Calculated properties

Au<sub>2</sub>AgTa (P4/mmm); r²SCAN; reflectance (450 nm) 48 %; reflectance (550 nm) 61 %; reflectance (633 nm) 66 %; reflectance (650 nm) 67 %
Al<sub>3</sub>In<sub>2</sub>RhSc<sub>3</sub> (P-62m); r²SCAN; reflectance (450 nm) 45 %; reflectance (550 nm) 49 %; reflectance (633 nm) 54 %; reflectance (650 nm) 54 %
Bi<sub>4</sub>Rh<sub>6</sub>Ca (P-6m2); r²SCAN; reflectance (450 nm) 49 %; reflectance (550 nm) 54 %; reflectance (633 nm) 53 %; reflectance (650 nm) 53 %
Zn<sub>6</sub>CuRh (Pmm2); r²SCAN; reflectance (450 nm) 51 %; reflectance (550 nm) 59 %; reflectance (633 nm) 65 %; reflectance (650 nm) 66 %
Cu<sub>5</sub>Pt<sub>5</sub>Y<sub>2</sub> (Pmmm); r²SCAN; reflectance (450 nm) 53 %; reflectance (550 nm) 60 %; reflectance (633 nm) 63 %; reflectance (650 nm) 64 %
AlZn<sub>2</sub>MgCa (I-4m2); r²SCAN; reflectance (450 nm) 56 %; reflectance (550 nm) 67 %; reflectance (633 nm) 62 %; reflectance (650 nm) 61 %
Zr<sub>4</sub>Hf<sub>3</sub>ScN<sub>8</sub> (R-3m); r²SCAN; reflectance (450 nm) 76 %; reflectance (550 nm) 90 %; reflectance (633 nm) 93 %; reflectance (650 nm) 93 %
CuPt<sub>2</sub>La<sub>2</sub> (Immm); r²SCAN; reflectance (450 nm) 44 %; reflectance (550 nm) 46 %; reflectance (633 nm) 50 %; reflectance (650 nm) 51 %
Li2La2Ge3 (Cmcm); r²SCAN; reflectance (450 nm) 46 %; reflectance (550 nm) 48 %; reflectance (633 nm) 46 %; reflectance (650 nm) 45 %
SrSb (P-62m); r²SCAN+rVV10; reflectance (450 nm) 42 %; reflectance (550 nm) 40 %; reflectance (633 nm) 40 %; reflectance (650 nm) 39 %
CaRu2Si2 (Fddd); r²SCAN; reflectance (450 nm) 43 %; reflectance (550 nm) 41 %; reflectance (633 nm) 42 %; reflectance (650 nm) 43 %
Ga<sub>4</sub>Cu<sub>4</sub>Y<sub>3</sub> (Immm); r²SCAN; reflectance (450 nm) 45 %; reflectance (550 nm) 45 %; reflectance (633 nm) 51 %; reflectance (650 nm) 54 %
Mg8Rh2Au (C2/m); r²SCAN; reflectance (450 nm) 61 %; reflectance (550 nm) 61 %; reflectance (633 nm) 59 %; reflectance (650 nm) 60 %
Sc<sub>3</sub>Y<sub>2</sub>S<sub>7</sub> (C2/m); r²SCAN; reflectance (450 nm) 25 %; reflectance (550 nm) 20 %; reflectance (633 nm) 16 %; reflectance (650 nm) 15 %
Ag<sub>4</sub>Pt<sub>2</sub>Ba<sub>3</sub> (C2/m); r²SCAN; reflectance (450 nm) 41 %; reflectance (550 nm) 42 %; reflectance (633 nm) 45 %; reflectance (650 nm) 46 %
Sn<sub>2</sub>AuPd<sub>4</sub>Ca (R-3m); r²SCAN; reflectance (450 nm) 39 %; reflectance (550 nm) 42 %; reflectance (633 nm) 48 %; reflectance (650 nm) 51 %
La<sub>4</sub>PTe<sub>3</sub> (Cmmm); r²SCAN+rVV10; reflectance (450 nm) 23 %; reflectance (550 nm) 20 %; reflectance (633 nm) 13 %; reflectance (650 nm) 12 %
GaRuNiMg (Pmmm); r²SCAN; reflectance (450 nm) 53 %; reflectance (550 nm) 55 %; reflectance (633 nm) 55 %; reflectance (650 nm) 56 %
AlBiS (C2/m); r²SCAN+rVV10; reflectance (450 nm) 32 %; reflectance (550 nm) 48 %; reflectance (633 nm) 48 %; reflectance (650 nm) 48 %
Ba<sub>4</sub>Ge<sub>2</sub>Bi<sub>5</sub> (P2/m); r²SCAN+rVV10; reflectance (450 nm) 48 %; reflectance (550 nm) 47 %; reflectance (633 nm) 43 %; reflectance (650 nm) 43 %
BiPdMg<sub>3</sub> (P2<sub>1</sub>/m); r²SCAN; reflectance (450 nm) 53 %; reflectance (550 nm) 57 %; reflectance (633 nm) 57 %; reflectance (650 nm) 57 %
Y5Sb4Te (Immm); r²SCAN+rVV10; reflectance (450 nm) 37 %; reflectance (550 nm) 39 %; reflectance (633 nm) 37 %; reflectance (650 nm) 37 %
Ga<sub>5</sub>Co<sub>2</sub>Y (Immm); r²SCAN; reflectance (450 nm) 49 %; reflectance (550 nm) 45 %; reflectance (633 nm) 50 %; reflectance (650 nm) 50 %
Sn<sub>2</sub>InS<sub>3</sub> (Immm); r²SCAN; reflectance (450 nm) 47 %; reflectance (550 nm) 48 %; reflectance (633 nm) 46 %; reflectance (650 nm) 46 %
Ti2Ge3Si (C2221); r²SCAN; reflectance (450 nm) 54 %; reflectance (550 nm) 50 %; reflectance (633 nm) 51 %; reflectance (650 nm) 51 %
Ni2Zn5 (P4/mbm); r²SCAN; reflectance (450 nm) 53 %; reflectance (550 nm) 48 %; reflectance (633 nm) 42 %; reflectance (650 nm) 42 %
AlZnMg<sub>2</sub> (Pmmm); r²SCAN; reflectance (450 nm) 85 %; reflectance (550 nm) 84 %; reflectance (633 nm) 82 %; reflectance (650 nm) 81 %
Co<sub>2</sub>TiMg (Fm-3m); r²SCAN; reflectance (450 nm) 55 %; reflectance (550 nm) 52 %; reflectance (633 nm) 51 %; reflectance (650 nm) 52 %
CaRh2Zn2B (P4/mmm); r²SCAN; reflectance (450 nm) 40 %; reflectance (550 nm) 43 %; reflectance (633 nm) 46 %; reflectance (650 nm) 48 %
Zn<sub>2</sub>AgTa (P4/mmm); r²SCAN; reflectance (450 nm) 43 %; reflectance (550 nm) 51 %; reflectance (633 nm) 54 %; reflectance (650 nm) 55 %
GaPt<sub>5</sub>Si (P4/mmm); r²SCAN; reflectance (450 nm) 61 %; reflectance (550 nm) 59 %; reflectance (633 nm) 61 %; reflectance (650 nm) 62 %
BaLa3Ag4 (P4/mmm); r²SCAN; reflectance (450 nm) 43 %; reflectance (550 nm) 57 %; reflectance (633 nm) 49 %; reflectance (650 nm) 48 %